DFT results

r2SCAN run on substitutional fluorine impurity (F_O) in amorphous InGaZnO₄, charge +1, as a fluoride ion, with F bonded to Ga at 2.02 Å, Zn at 2.07 Å, In at 2.24 Å (remark: a learned potential made the glass) finished: highest harmonic frequency from a partial Hessian of the defect atoms only = 392 cm^-1, Bader charge on that F atom = -0.79 e